Relaxed structures from a DFT study of Se on P's site at the P core of the 90° Shockley partial in InP (F-43m)

They can include metastable forms and reference structures, such as a clean host or a free molecule. Learned potentials proposed many of the starting structures, and made any amorphous part.

The defect in the dipole's cell (In288P287Se, net moment 1 μB), relaxed in r2SCAN:
576
Lattice="20.4103 -20.5032 0.021 22.9027 20.5032 -0.0398 0 0 16.707" pbc="T T T"
P 11.412 -10.69 0.01
P 21.136 -7.267 0.007
P 28.303 -7.261 0.014
In 8.954 -6.382 0.007
In 23.546 -6.399 0.007
In 30.701 -6.427 0.031
P 16.48 -3.853 -0.003
P 30.769 -3.878 0.04
P 8.857 -3.821 0.009
P 23.681 -3.843 0.012
In 18.929 -2.998 0.004
In 26.086 -2.959 0.002
P 19.347 -0.462 -0.001
P 3.559 -0.44 0.046
P 26.481 -0.423 0.001
In 8.183 0.421 0.04
In 21.756 0.437 -0.012
P 36.876 2.941 -0.015
P 22.065 2.985 -0.001
P 29.322 2.956 0.009
P 14.989 3.108 -0.012
In 17.376 3.894 -0.001
In 24.488 3.857 -0.001
P 31.871 6.32 0.018
P 17.44 6.435 0.004
P 24.597 6.416 -0.003
In 34.289 7.223 -0.025
In 19.833 7.279 -0.005
In 27.018 7.266 0.003
P 12.647 9.801 -0.017
P 19.844 9.829 -0.007
P 27.052 9.828 -0.012
In 15.045 10.628 0.023
In 22.239 10.692 -0.017
In 29.474 10.673 -0.007
P 29.444 13.24 -0.027
In 17.399 14.025 -0.019
In 31.806 3.723 0.082
P 15.014 13.173 0.067
In 14.548 0.599 0.191
In 33.163 -3.108 0.253
P 33.893 -0.64 0.865
In 12.031 0.603 1.488
P 35.973 -0.637 1.718
P 12.75 -3.731 1.933
In 12.672 -6.315 2.028
P 29.954 -0.475 2.04
In 40.903 0.452 2.03
P 11.42 3.045 2.019
In 6.752 3.902 2.032
In 9.063 7.29 2.034
P 20.858 16.636 2.039
In 23.241 17.507 2.035
P 22.891 20.057 2.036
P 17.634 -17.507 2.071
In 20.04 -16.645 2.083
P 19.916 -14.092 2.086
P 27.083 -14.057 2.069
In 15.022 -13.276 2.088
In 22.32 -13.237 2.088
P 15.034 -10.695 2.087
P 22.288 -10.682 2.089
P 29.449 -10.676 2.082
In 31.861 -9.897 2.092
In 10.212 -9.78 2.102
In 17.461 -9.833 2.092
In 24.687 -9.815 2.093
P 31.848 -7.365 2.097
P 17.515 -7.265 2.101
P 24.722 -7.263 2.095
P 10.232 -7.189 2.094
In 19.943 -6.412 2.098
In 27.122 -6.409 2.096
P 20.088 -3.852 2.109
P 27.218 -3.857 2.092
P 5.229 -3.82 2.093
In 36.515 -3.142 2.071
In 22.514 -2.974 2.098
In 29.615 -3.019 2.112
In 7.65 -2.927 2.133
In 15.274 -2.947 2.064
P 15.875 -0.45 2.122
P 22.876 -0.429 2.102
In 4.788 0.434 2.122
In 18.26 0.425 2.108
In 25.299 0.459 2.069
P 4.393 2.978 2.065
P 18.5 2.976 2.087
P 25.679 3.001 2.095
In 35.525 3.714 2.058
In 28.137 3.836 2.099
In 13.784 3.95 2.056
In 20.897 3.85 2.091
P 35.499 6.313 2.056
P 21.003 6.407 2.086
P 28.228 6.404 2.093
P 13.839 6.479 2.084
In 30.67 7.222 2.108
In 16.248 7.259 2.092
In 23.405 7.278 2.085
P 16.251 9.801 2.102
P 23.438 9.838 2.075
P 30.704 9.809 2.081
In 18.642 10.657 2.085
In 25.847 10.698 2.074
P 18.597 13.207 2.075
P 25.815 13.26 2.059
In 20.981 14.081 2.062
In 28.231 14.121 2.063
In 34.231 -6.548 2.202
P 33.013 2.864 2.214
P 7.246 -0.384 2.25
P 34.174 -4.016 2.367
In 32.285 0.398 2.587
P 12.321 -0.432 3.876
In 37.118 0.429 3.922
P 39.601 -0.436 4.024
In 11.636 -2.904 4.091
In 1.161 0.437 4.147
In 28.809 0.422 4.1
P 14.919 2.977 4.128
P 36.856 2.97 4.114
P 7.878 3.105 4.143
In 39.293 3.837 4.11
In 10.264 3.953 4.119
P 10.255 6.488 4.125
In 34.301 7.23 4.149
P 29.51 13.311 4.146
In 24.584 14.09 4.147
P 24.452 16.646 4.129
In 19.653 17.525 4.107
P 21.234 -17.518 4.171
In 23.629 -16.654 4.177
P 16.278 -14.106 4.168
P 23.508 -14.103 4.178
In 18.697 -13.249 4.172
In 25.9 -13.244 4.175
P 11.419 -10.685 4.185
P 18.678 -10.689 4.175
P 25.855 -10.696 4.179
In 28.251 -9.866 4.175
In 13.833 -9.778 4.166
In 21.092 -9.832 4.178
P 21.141 -7.274 4.181
P 28.248 -7.328 4.184
P 13.861 -7.192 4.15
In 30.662 -6.592 4.19
In 16.311 -6.376 4.185
In 23.547 -6.402 4.181
In 9.031 -6.254 4.185
P 30.63 -4.073 4.176
P 37.723 -3.91 4.164
P 16.425 -3.809 4.197
P 23.681 -3.847 4.184
P 9.066 -3.643 4.192
In 3.951 -2.996 4.174
In 18.894 -2.977 4.192
In 26.087 -2.98 4.179
P 3.566 -0.45 4.173
P 19.316 -0.44 4.249
P 26.415 -0.433 4.177
In 14.718 0.41 4.208
In 21.743 0.44 4.213
P 29.339 2.95 4.202
P 22.067 2.988 4.184
In 17.314 3.826 4.169
In 24.486 3.867 4.179
P 31.873 6.346 4.222
P 17.412 6.38 4.176
P 24.605 6.429 4.175
In 19.807 7.245 4.174
In 12.654 7.294 4.173
In 27.026 7.29 4.173
P 12.644 9.828 4.178
P 19.834 9.8 4.169
P 27.075 9.858 4.162
In 15.058 10.603 4.198
In 22.228 10.673 4.165
In 29.5 10.727 4.158
P 15.042 13.137 4.234
P 22.185 13.23 4.15
In 17.405 14.04 4.165
In 31.838 3.762 4.297
In 32.923 -3.135 4.435
In 8.354 0.594 4.371
P 32.238 -0.647 5.072
In 10.864 0.598 5.67
P 30.193 -0.623 5.992
P 36.184 -0.505 6.05
In 40.835 0.433 6.126
P 17.606 -17.519 6.243
In 29.589 -3.115 6.25
In 36.523 -3.054 6.23
P 11.428 3.046 6.182
In 35.641 3.842 6.245
In 13.818 3.871 6.226
P 13.832 6.421 6.247
P 35.559 6.403 6.235
In 9.065 7.287 6.227
P 18.606 13.193 6.243
P 25.807 13.244 6.237
In 20.981 14.092 6.232
In 28.222 14.098 6.232
P 20.851 16.651 6.2
In 23.235 17.522 6.212
P 22.869 20.072 6.181
In 20.022 -16.661 6.257
P 19.905 -14.103 6.264
P 27.083 -14.061 6.277
In 15.073 -13.227 6.258
In 22.311 -13.248 6.267
P 15.055 -10.659 6.251
P 22.28 -10.69 6.27
P 29.451 -10.674 6.268
In 31.857 -9.873 6.293
In 10.217 -9.775 6.271
In 17.482 -9.818 6.263
In 24.678 -9.824 6.265
P 17.532 -7.257 6.259
P 24.712 -7.272 6.273
P 31.848 -7.336 6.302
P 10.233 -7.186 6.272
In 34.247 -6.549 6.331
In 19.958 -6.407 6.269
In 27.115 -6.44 6.275
In 12.672 -6.314 6.263
P 20.105 -3.851 6.269
P 27.193 -3.888 6.278
P 5.21 -3.849 6.256
P 12.741 -3.725 6.271
In 22.531 -2.977 6.278
In 7.622 -2.94 6.26
In 15.247 -2.927 6.31
P 7.023 -0.442 6.316
P 22.926 -0.436 6.287
In 4.646 0.435 6.29
In 18.113 0.43 6.332
In 25.335 0.464 6.286
P 4.385 2.987 6.253
P 18.475 2.973 6.267
P 25.676 3.008 6.272
In 20.884 3.842 6.269
In 6.755 3.896 6.259
In 28.119 3.858 6.259
P 20.996 6.401 6.266
P 28.224 6.42 6.265
In 16.236 7.232 6.265
In 23.401 7.27 6.263
In 30.655 7.271 6.28
P 16.254 9.773 6.277
P 23.433 9.829 6.256
P 30.698 9.843 6.255
In 18.641 10.644 6.256
In 25.845 10.683 6.252
P 34.213 -4.01 6.407
P 15.646 -0.386 6.429
P 33.224 2.937 6.377
In 33.895 0.456 6.666
P 10.579 -0.446 8.052
In 37.38 0.395 8.111
P 21.22 -17.521 8.35
In 13.846 -9.807 8.347
P 13.898 -7.235 8.327
P 37.716 -3.937 8.305
In 11.277 -2.925 8.264
P 39.769 -0.456 8.257
P 26.628 -0.428 8.292
In 1.117 0.429 8.345
In 29.107 0.438 8.255
P 36.884 2.928 8.308
P 7.932 2.987 8.325
P 29.386 2.982 8.318
P 14.984 3.11 8.344
In 39.293 3.847 8.306
In 10.288 3.907 8.282
P 10.252 6.449 8.309
In 34.309 7.247 8.329
In 12.652 7.261 8.335
P 27.053 9.825 8.345
In 22.236 10.696 8.342
P 29.444 13.242 8.33
P 22.186 13.253 8.328
In 17.404 14.021 8.325
In 24.59 14.106 8.324
P 24.461 16.663 8.305
In 19.655 17.492 8.294
In 23.614 -16.653 8.359
P 16.283 -14.095 8.35
P 23.512 -14.096 8.357
In 18.701 -13.24 8.355
In 25.894 -13.195 8.35
P 11.42 -10.671 8.364
P 18.679 -10.678 8.356
P 25.875 -10.648 8.355
In 21.094 -9.822 8.359
In 28.277 -9.807 8.353
P 21.144 -7.262 8.362
P 28.306 -7.256 8.366
In 8.954 -6.38 8.364
In 16.34 -6.403 8.354
In 23.555 -6.394 8.365
In 30.71 -6.427 8.383
P 30.785 -3.863 8.369
P 8.857 -3.819 8.366
P 16.487 -3.846 8.355
P 23.703 -3.834 8.368
In 3.969 -2.983 8.351
In 18.937 -2.992 8.368
In 26.117 -2.961 8.372
P 19.36 -0.456 8.367
P 3.551 -0.441 8.407
In 8.186 0.42 8.395
In 21.777 0.437 8.373
P 22.067 2.987 8.36
In 31.861 3.806 8.401
In 17.372 3.898 8.357
In 24.488 3.861 8.364
P 17.436 6.438 8.361
P 24.598 6.418 8.356
P 31.879 6.378 8.36
In 19.829 7.283 8.354
In 27.021 7.261 8.361
P 12.643 9.8 8.352
P 19.841 9.833 8.353
In 15.054 10.592 8.362
In 29.473 10.677 8.352
P 15.034 13.128 8.383
In 14.545 0.602 8.548
In 33.202 -3.127 8.552
P 33.994 -0.66 9.021
In 12.024 0.605 9.851
P 36.011 -0.638 10.006
P 12.75 -3.73 10.289
P 17.621 -17.512 10.429
In 20.03 -16.65 10.44
P 19.913 -14.095 10.442
P 27.082 -14.054 10.425
In 15.029 -13.274 10.441
In 22.318 -13.236 10.444
P 15.04 -10.693 10.441
P 22.292 -10.679 10.444
P 29.444 -10.669 10.439
In 17.467 -9.829 10.447
In 24.692 -9.808 10.448
P 10.233 -7.19 10.45
In 12.673 -6.314 10.384
In 36.537 -3.142 10.404
In 15.273 -2.947 10.419
P 30.025 -0.453 10.444
P 22.98 -0.427 10.446
In 25.45 0.436 10.425
In 40.844 0.441 10.386
P 4.394 2.98 10.421
P 11.419 3.049 10.374
P 18.498 2.983 10.444
P 25.71 2.99 10.437
In 35.544 3.71 10.393
In 6.753 3.905 10.386
In 20.897 3.856 10.449
In 13.782 3.952 10.413
P 35.51 6.311 10.402
P 21.001 6.412 10.442
P 28.244 6.38 10.438
P 13.838 6.481 10.441
In 9.061 7.296 10.389
In 23.404 7.28 10.443
P 23.436 9.84 10.432
P 30.707 9.811 10.438
In 18.635 10.666 10.441
In 25.847 10.696 10.431
P 18.586 13.218 10.434
P 25.814 13.259 10.416
In 20.972 14.09 10.418
In 28.23 14.12 10.421
P 20.841 16.644 10.395
In 23.226 17.512 10.391
P 22.851 20.059 10.389
In 31.849 -9.876 10.454
In 10.216 -9.78 10.461
P 17.525 -7.26 10.456
P 24.735 -7.254 10.45
P 31.835 -7.339 10.47
In 34.252 -6.623 10.511
In 19.955 -6.406 10.455
In 27.135 -6.393 10.452
P 5.226 -3.821 10.451
P 20.115 -3.845 10.464
P 27.259 -3.838 10.458
In 22.547 -2.966 10.461
In 29.667 -3.004 10.467
In 7.647 -2.927 10.489
P 15.871 -0.448 10.478
In 4.783 0.435 10.478
In 18.257 0.431 10.465
P 33.022 2.927 10.522
In 28.169 3.804 10.452
In 30.677 7.225 10.472
In 16.247 7.263 10.451
P 16.247 9.804 10.464
P 34.231 -4.11 10.612
P 7.244 -0.384 10.604
In 32.379 0.451 10.618
P 12.319 -0.434 12.236
In 37.005 0.379 12.334
In 11.633 -2.908 12.446
P 39.544 -0.436 12.393
P 21.231 -17.517 12.526
In 23.627 -16.65 12.531
P 16.268 -14.123 12.523
P 23.512 -14.097 12.532
In 18.688 -13.256 12.528
In 25.904 -13.23 12.529
P 11.423 -10.696 12.539
P 18.679 -10.694 12.53
P 25.867 -10.679 12.535
In 13.833 -9.783 12.52
In 21.094 -9.831 12.533
In 28.262 -9.832 12.533
P 21.154 -7.271 12.536
P 28.27 -7.289 12.544
P 13.863 -7.195 12.503
In 16.313 -6.376 12.537
In 23.562 -6.392 12.54
In 9.031 -6.257 12.54
P 37.695 -3.89 12.534
P 16.43 -3.809 12.548
P 23.722 -3.838 12.542
P 9.065 -3.646 12.546
In 3.942 -2.994 12.528
In 18.901 -2.975 12.539
P 3.55 -0.449 12.523
P 26.562 -0.427 12.549
In 1.138 0.435 12.498
In 21.778 0.435 12.536
P 36.823 2.939 12.473
P 14.92 2.979 12.482
P 22.081 2.986 12.528
P 7.881 3.108 12.497
In 17.313 3.835 12.525
In 39.263 3.814 12.469
In 24.506 3.854 12.527
In 10.265 3.959 12.474
P 17.409 6.389 12.537
P 24.613 6.418 12.521
P 10.256 6.494 12.479
In 34.309 7.214 12.504
In 12.653 7.303 12.527
In 19.805 7.252 12.53
In 27.036 7.274 12.519
P 12.642 9.838 12.531
P 19.829 9.807 12.524
P 27.079 9.846 12.511
In 22.224 10.679 12.519
In 29.503 10.719 12.518
P 22.176 13.236 12.505
P 29.51 13.304 12.502
In 17.388 14.058 12.523
In 24.577 14.093 12.501
P 24.442 16.649 12.483
In 19.632 17.535 12.468
In 30.667 -6.483 12.56
P 30.66 -3.946 12.59
In 26.138 -2.96 12.565
P 19.339 -0.439 12.587
In 14.715 0.413 12.564
P 29.352 2.948 12.567
In 31.827 3.74 12.645
P 31.883 6.33 12.576
In 15.056 10.615 12.563
P 15.027 13.15 12.601
In 33.049 -3.244 12.676
Se 33.461 -0.669 12.681
In 29.034 0.382 12.686
In 8.355 0.597 12.722
In 10.869 0.6 14.032
In 40.805 0.424 14.483
P 11.429 3.05 14.536
P 22.851 20.074 14.536
P 17.594 -17.523 14.6
In 20.011 -16.663 14.609
P 19.903 -14.104 14.618
P 27.086 -14.056 14.628
In 15.054 -13.249 14.611
In 22.311 -13.244 14.62
P 15.047 -10.676 14.604
P 22.287 -10.685 14.623
P 29.454 -10.664 14.62
In 10.216 -9.786 14.624
In 17.474 -9.827 14.614
In 24.686 -9.808 14.619
In 31.855 -9.849 14.64
P 17.529 -7.265 14.611
P 24.734 -7.254 14.63
P 10.233 -7.194 14.624
In 19.955 -6.411 14.618
In 27.137 -6.391 14.637
In 12.671 -6.318 14.615
P 20.105 -3.855 14.615
P 5.209 -3.849 14.605
P 12.741 -3.729 14.623
In 22.532 -2.98 14.62
In 36.52 -3.014 14.622
In 7.621 -2.941 14.611
P 36.2 -0.473 14.574
P 22.929 -0.44 14.621
In 4.646 0.437 14.634
In 25.348 0.447 14.609
P 4.388 2.989 14.603
P 18.48 2.972 14.615
P 25.685 2.998 14.622
In 20.89 3.838 14.612
In 35.602 3.786 14.61
In 6.757 3.9 14.612
In 13.821 3.873 14.581
In 28.131 3.856 14.632
P 13.834 6.423 14.597
P 21 6.398 14.613
P 28.226 6.418 14.619
P 35.541 6.361 14.596
In 16.233 7.247 14.626
In 30.664 7.244 14.643
In 9.067 7.296 14.579
In 23.406 7.265 14.609
P 16.246 9.791 14.646
P 23.435 9.826 14.603
P 30.702 9.824 14.611
In 18.637 10.653 14.611
In 25.846 10.679 14.599
P 18.593 13.203 14.599
P 25.806 13.241 14.585
In 20.971 14.097 14.588
In 28.221 14.097 14.583
P 20.835 16.656 14.559
In 23.222 17.524 14.566
P 31.847 -7.312 14.651
In 34.243 -6.512 14.707
P 27.272 -3.843 14.653
In 15.247 -2.928 14.658
In 29.646 -2.882 14.681
P 30.354 -0.457 14.688
P 7.024 -0.442 14.664
In 18.118 0.428 14.668
P 33.167 2.881 14.742
P 34.203 -3.971 14.796
P 15.65 -0.387 14.777
In 33.768 0.398 15.099
P 10.572 -0.449 16.405
In 11.277 -2.927 16.616
P 39.787 -0.455 16.647
In 28.937 0.398 16.575
In 37.409 0.417 16.57
In 10.289 3.909 16.636
P 21.222 -17.521 16.697
In 23.615 -16.654 16.708
P 16.279 -14.092 16.705
P 23.512 -14.096 16.708
In 18.698 -13.24 16.707
In 25.893 -13.196 16.702
P 18.675 -10.68 16.709
P 25.874 -10.65 16.708
In 13.837 -9.819 16.698
In 21.09 -9.825 16.71
In 28.276 -9.809 16.706
P 13.893 -7.244 16.679
In 16.333 -6.409 16.704
P 37.706 -3.935 16.685
In 3.971 -2.983 16.7
In 1.127 0.429 16.687
P 7.933 2.989 16.677
In 39.288 3.853 16.664
P 10.254 6.451 16.659
In 12.655 7.263 16.683
P 22.188 13.25 16.675
In 24.591 14.103 16.672
P 24.464 16.661 16.65
In 19.648 17.491 16.664
